First-principles data

Calculations on Pd2AuTe6 in P-31m (P-31m order with 33% unlike pairs) with r2SCAN+SOC yield a density of states within about 0.4 eV of the Fermi level of 0.518 states/eV per atom.